clean W(110) compared with amorphous SiO2 with an OH density of 4.1 nm⁻², initial uptake of methoxo(methyl)bis(methylcyclopentadienyl)hafnium after the inhibitor acetic acid (100 Pa; a full layer wherever it stays), precursor pressure at the surface 10 Pa | transition-state theory on r2SCAN+rVV10 (no better than guessing on published processes) (remark: this method missed its lab check on sticking probabilities; first steps on ideal surfaces, not a film's selectivity; one patch of a glass that a learned potential made; the reference surface relaxed to a lower form; the slab has a lower form; this approach missed its lab check on selectivity; uptake on SiO2 may be too low; uptake on W(110) is rough) | lg of the substrate-to-substrate uptake rate ratio, W(110) divided by SiO2, T = 150 °C: -38.0 | lg of the substrate-to-substrate uptake rate ratio, W(110) divided by SiO2, T = 250 °C: -30.9